Simulation summary

[harmonic transition-state theory on rev-vdW-DF2] reaction Al(CH3CH(CH2)CH3)2(Me-amd)* → Al(CH3CH(CH2)CH3)(Me-amd)* + CH3CH(CH2)CH3* on Al-terminated θ-CuAl2(001), Me-amd: N,N'-dimethylacetamidinate (remark: this method missed its lab check on barriers): log10 of the forward rate constant in s⁻¹ (200 °C) = 4.4, log10 of the forward rate constant in s⁻¹ (300 °C) = 5.7, log10 of the forward rate constant in s⁻¹ (400 °C) = 6.7, log10 of the backward rate constant in s⁻¹ (300 °C, per site at unit coverages) = 3.0, log10 of the reaction probability per collision from the gas (300 °C) = -0.2
[harmonic transition-state theory on RPBE//rev-vdW-DF2] reaction Ta(CO)* → Ta* + CO* on N-terminated ε-TaN(10-11): log10 of the forward rate constant in s⁻¹ (200 °C) = 1.8, log10 of the forward rate constant in s⁻¹ (300 °C) = 3.9, log10 of the forward rate constant in s⁻¹ (400 °C) = 5.4
[harmonic transition-state theory on RPBE//rev-vdW-DF2] I loss from cyclic CH(SiI3)CHCHCHCH* to cyclic CH(SiI2)CHCHCHCH* and adsorbed I on Si-terminated NiSi2(111): log10 of the forward rate constant in s⁻¹ (200 °C) = 3.3, log10 of the forward rate constant in s⁻¹ (300 °C) = 5.0, log10 of the forward rate constant in s⁻¹ (400 °C) = 6.2, log10 of the backward rate constant in s⁻¹ (300 °C, per site at unit coverages) = -1.5, log10 of the reaction probability per collision from the gas (300 °C) = -14.3
[harmonic transition-state theory on RPBE//rev-vdW-DF2] formation of MoF4* and NH3* from Mo(NH3)F4* on the Mo/N-terminated (001) facet of β-phase Mo2N (remark: the barrier may be too low, as DFT didn't follow the whole path): log10 of the forward rate constant in s⁻¹ (200 °C) = 1.9, log10 of the forward rate constant in s⁻¹ (300 °C) = 3.7, log10 of the forward rate constant in s⁻¹ (400 °C) = 5.0
[harmonic transition-state theory on r2SCAN+rVV10//rev-vdW-DF2] bond scission of adsorbed CH2NH2 that gives CHNH2* and H* on rhodium (111) (remark: the same calculation in rev-vdW-DF2 missed its lab check on barriers; the slab's lower magnetic state isn't used): log10 of the forward rate constant in s⁻¹ (200 °C) = 9.3, log10 of the forward rate constant in s⁻¹ (300 °C) = 9.9, log10 of the forward rate constant in s⁻¹ (400 °C) = 10.3, log10 of the backward rate constant in s⁻¹ (300 °C, per site at unit coverages) = 7.5
[harmonic transition-state theory on rev-vdW-DF2] the reaction cyclo[CH2CH2CH2CH2CH]* → cyclo[CH2CH2CH2CHCH]* + H* on Si-terminated hexagonal MoSi2(10-11) (remark: this method missed its lab check on barriers): log10 of the forward rate constant in s⁻¹ (200 °C) = -0.1, log10 of the forward rate constant in s⁻¹ (300 °C) = 2.1, log10 of the forward rate constant in s⁻¹ (400 °C) = 3.6, log10 of the backward rate constant in s⁻¹ (300 °C, per site at unit coverages) = -0.2
[harmonic transition-state theory on optB88-vdW//rev-vdW-DF2] carbon-depositing step CH3C* → CH3* + C* on the (111) face of copper (remark: the same calculation in rev-vdW-DF2 missed its lab check on barriers): log10 of the forward rate constant in s⁻¹ (200 °C) = -11.9, log10 of the forward rate constant in s⁻¹ (300 °C) = -7.5, log10 of the forward rate constant in s⁻¹ (400 °C) = -4.5, log10 of the backward rate constant in s⁻¹ (300 °C, per site at unit coverages) = 9.0
[harmonic transition-state theory on RPBE//rev-vdW-DF2] the reaction Al(C2H5)(Cp)* → Al(C2H5)* + (Cp)* on Al-terminated Al3Ti(110) (remark: the saddle has no imaginary mode on a rigid slab): log10 of the forward rate constant in s⁻¹ (200 °C) = 10.7, log10 of the forward rate constant in s⁻¹ (300 °C) = 11.0, log10 of the forward rate constant in s⁻¹ (400 °C) = 11.2, log10 of the backward rate constant in s⁻¹ (300 °C, per site at unit coverages) = 7.4
[harmonic transition-state theory on r2SCAN+rVV10//rev-vdW-DF2] dissociation of adsorbed AlCl2 into AlCl* and Cl* on Al-terminated RuAl(100) (remark: the same calculation in rev-vdW-DF2 missed its lab check on barriers): log10 of the forward rate constant in s⁻¹ (200 °C) = 5.2, log10 of the forward rate constant in s⁻¹ (300 °C) = 6.6, log10 of the forward rate constant in s⁻¹ (400 °C) = 7.5, log10 of the backward rate constant in s⁻¹ (300 °C, per site at unit coverages) = 10.0
[harmonic transition-state theory on optB88-vdW//rev-vdW-DF2] surface step MoO2(C2H5)Br* + H* → MoO2Br* + C2H6* on the (110) face of molybdenum (remark: the same calculation in rev-vdW-DF2 missed its lab check on barriers; the saddle is only one stage's, and another may be higher; DFT didn't follow the whole path): log10 of the forward rate constant in s⁻¹ (200 °C, per site at unit coverages) = -1.5, log10 of the forward rate constant in s⁻¹ (300 °C, per site at unit coverages) = 1.2, log10 of the forward rate constant in s⁻¹ (400 °C, per site at unit coverages) = 3.0, log10 of the backward rate constant in s⁻¹ (300 °C, per site at unit coverages) = 3.0
[harmonic transition-state theory on r2SCAN+rVV10//rev-vdW-DF2] reaction Sc(CH3CH(CH2)CH3)Cp2* → ScCp2* + CH3CH(CH2)CH3* on Al/Sc-terminated Al3Sc(111) (remark: the same calculation in rev-vdW-DF2 missed its lab check on barriers; a pose with a barely broken bond is lower): log10 of the forward rate constant in s⁻¹ (200 °C) = 10.9, log10 of the forward rate constant in s⁻¹ (300 °C) = 11.4, log10 of the forward rate constant in s⁻¹ (400 °C) = 11.7
[harmonic transition-state theory on r2SCAN+rVV10//rev-vdW-DF2] the reaction Ni(dmap)* + H* → Ni* + Hdmap* on Ni(111), Hdmap: 1-dimethylamino-2-propanol, dmap: 1-dimethylamino-2-propoxide (remark: the same calculation in rev-vdW-DF2 missed its lab check on barriers): log10 of the forward rate constant in s⁻¹ (200 °C, per site at unit coverages) = -5.9, log10 of the forward rate constant in s⁻¹ (300 °C, per site at unit coverages) = -2.6, log10 of the forward rate constant in s⁻¹ (400 °C, per site at unit coverages) = -0.3, log10 of the backward rate constant in s⁻¹ (300 °C, per site at unit coverages) = 10.1
[harmonic transition-state theory on rev-vdW-DF2] scission of surface-bound SiHN(CH3)2 into surface-bound N(CH3)2 and SiH on W(110) (remark: this method missed its lab check on barriers): log10 of the forward rate constant in s⁻¹ (200 °C) = 10.5, log10 of the forward rate constant in s⁻¹ (300 °C) = 11.1, log10 of the forward rate constant in s⁻¹ (400 °C) = 11.5, log10 of the backward rate constant in s⁻¹ (300 °C, per site at unit coverages) = 6.5
[harmonic transition-state theory on r2SCAN+rVV10//rev-vdW-DF2] reaction Ti(N(CH3)2)2(NH2)(Cp)* → Ti(N(CH3)2)(NH2)(Cp)* + N(CH3)2* on N/Ti-terminated TiN(100) (remark: the same calculation in rev-vdW-DF2 missed its lab check on barriers; the barrier may be too low, as DFT didn't follow the whole path): log10 of the forward rate constant in s⁻¹ (200 °C) = 8.0, log10 of the forward rate constant in s⁻¹ (300 °C) = 8.8, log10 of the forward rate constant in s⁻¹ (400 °C) = 9.4, log10 of the backward rate constant in s⁻¹ (300 °C, per site at unit coverages) = 2.2
[harmonic transition-state theory on rev-vdW-DF2] the reaction CH2C(C)C(CH3)CO* → CHC(C)C(CH3)CO* + H* on Ru(10-15) (remark: this method missed its lab check on barriers; the barrier may be far too high, as the path may not begin at the reactant's lowest pose): log10 of the forward rate constant in s⁻¹ (200 °C) = 5.3, log10 of the forward rate constant in s⁻¹ (300 °C) = 6.9, log10 of the forward rate constant in s⁻¹ (400 °C) = 8.0, log10 of the backward rate constant in s⁻¹ (300 °C, per site at unit coverages) = 6.6
[harmonic transition-state theory on r2SCAN+rVV10//rev-vdW-DF2] the reaction Rh(CH3C(O)CHC(CH2)O)(CO)2* → Rh(CO)2* + CH3C(O)CHC(CH2)O* on Si-terminated MnP-type RhSi(011) (axes b < a < c) (remark: the same calculation in rev-vdW-DF2 missed its lab check on barriers; only an estimate, as no saddle converged): log10 of the forward rate constant in s⁻¹ (200 °C) = 11.9, log10 of the forward rate constant in s⁻¹ (300 °C) = 12.1, log10 of the forward rate constant in s⁻¹ (400 °C) = 12.2, log10 of the backward rate constant in s⁻¹ (300 °C, per site at unit coverages) = 2.9
[harmonic transition-state theory on optB88-vdW//rev-vdW-DF2] Si2H6(ads) → SiH3SiH2(ads) + H(ads) on HfSi(210) (Si termination, b < c < a setting) (remark: the same calculation in rev-vdW-DF2 missed its lab check on barriers): log10 of the forward rate constant in s⁻¹ (200 °C) = 11.2, log10 of the forward rate constant in s⁻¹ (300 °C) = 11.6, log10 of the forward rate constant in s⁻¹ (400 °C) = 11.9, log10 of the backward rate constant in s⁻¹ (300 °C, per site at unit coverages) = 8.4, log10 of the reaction probability per collision from the gas (300 °C) = 0.0
[harmonic transition-state theory on RPBE//rev-vdW-DF2] the reaction SiCl3N(CH3)2* → N(CH3)2* + SiCl3* on Si/Ti-terminated C54-TiSi2(131) (axes a < b < c) (remark: only an estimate, as no saddle converged; further bonds break past the saddle; the reactant is unbound in this method, so this means little): log10 of the forward rate constant in s⁻¹ (200 °C) = 4.7, log10 of the forward rate constant in s⁻¹ (300 °C) = 6.2, log10 of the forward rate constant in s⁻¹ (400 °C) = 7.3
[harmonic transition-state theory on RPBE//rev-vdW-DF2] the reaction Al(CH2CHCH2)* → Al* + CH2CHCH2* on Al/Ni-terminated NiAl(110) (remark: the saddle has no imaginary mode on a rigid slab): log10 of the forward rate constant in s⁻¹ (200 °C) = -5.7, log10 of the forward rate constant in s⁻¹ (300 °C) = -2.7, log10 of the forward rate constant in s⁻¹ (400 °C) = -0.6, log10 of the backward rate constant in s⁻¹ (300 °C, per site at unit coverages) = 8.4
[harmonic transition-state theory on RPBE//rev-vdW-DF2] bond scission of adsorbed HCOOH that gives COOH* and H* on iridium (111): log10 of the forward rate constant in s⁻¹ (200 °C) = 4.1, log10 of the forward rate constant in s⁻¹ (300 °C) = 5.5, log10 of the forward rate constant in s⁻¹ (400 °C) = 6.5, log10 of the backward rate constant in s⁻¹ (300 °C, per site at unit coverages) = 0.5, log10 of the reaction probability per collision from the gas (300 °C) = -11.0
[harmonic transition-state theory on optB88-vdW//rev-vdW-DF2] the reaction MoBr4* + SiI3* → MoBr3* + SiBrI3* on Si-terminated Mo3Si(110) (remark: the same calculation in rev-vdW-DF2 missed its lab check on barriers): log10 of the forward rate constant in s⁻¹ (200 °C, per site at unit coverages) = 1.9, log10 of the forward rate constant in s⁻¹ (300 °C, per site at unit coverages) = 3.8, log10 of the forward rate constant in s⁻¹ (400 °C, per site at unit coverages) = 5.1, log10 of the backward rate constant in s⁻¹ (300 °C, per site at unit coverages) = 2.2
[harmonic transition-state theory on RPBE//rev-vdW-DF2] cleavage of chlorine from surface-bound WOCl4, with WOCl3 and Cl both staying adsorbed, on tetragonal WSi2(112) terminated by silicon (remark: the barrier may be too low, as DFT didn't follow the whole path; the saddle is mainly another motion than the bond's breaking): log10 of the forward rate constant in s⁻¹ (200 °C) = 8.7, log10 of the forward rate constant in s⁻¹ (300 °C) = 9.3, log10 of the forward rate constant in s⁻¹ (400 °C) = 9.8, log10 of the reaction probability per collision from the gas (300 °C) = -1.5
[harmonic transition-state theory on r2SCAN+rVV10//rev-vdW-DF2] the reaction BH* → B* + H* on Co(0001) (remark: the same calculation in rev-vdW-DF2 missed its lab check on barriers): log10 of the forward rate constant in s⁻¹ (200 °C) = 5.3, log10 of the forward rate constant in s⁻¹ (300 °C) = 6.7, log10 of the forward rate constant in s⁻¹ (400 °C) = 7.7, log10 of the backward rate constant in s⁻¹ (300 °C, per site at unit coverages) = 9.8
[harmonic transition-state theory on optB88-vdW//rev-vdW-DF2] CH2NH dissociation into CH2 and NH on the Si-terminated (011) surface of IrSi (lattice axes b < a < c) (remark: the same calculation in rev-vdW-DF2 missed its lab check on barriers): log10 of the forward rate constant in s⁻¹ (200 °C) = -3.6, log10 of the forward rate constant in s⁻¹ (300 °C) = -0.5, log10 of the forward rate constant in s⁻¹ (400 °C) = 1.7, log10 of the backward rate constant in s⁻¹ (300 °C, per site at unit coverages) = 4.2, log10 of the reaction probability per collision from the gas (300 °C) = -4.9